[r²SCAN, from the optical spectrum] ordered Mg0.2Cd0.8Cu (#83): free-carrier plasma energy = 8.11 eV
[full matrix elements in PBEsol, on HSE06's bands] anatase titania (#141): μ_e from full e–ph matrix elements = 180 cm²/Vs, hole mobility μ_h (full matrix elements) = 21 cm²/Vs